First-principles data

Q: What does HSE give for Sb₄B₂O₉ in P2₁2₁2, No. 18 (remark: without LO-TO splitting)?
A: The ω_max(Γ) is 1459 cm-1.